Calculated properties

When Ba₂InO₄ in I4/mmm, #139 is calculated with r2SCAN+rVV10, the ΔR between polarizations at 555 nm is 22 points.
When Y5Ge2O12 in C2/m is calculated with DFT (r2SCAN), the ΔR between polarizations at 555 nm is 4 points.
When Ca₃Zn in Cmcm, #63 is calculated with DFT (r2SCAN), the ΔR between polarizations at 555 nm is 5 points.
When rhombohedral Ir₃Te₈ is calculated with DFT (r2SCAN), the ΔR between polarizations at 555 nm is 8 points.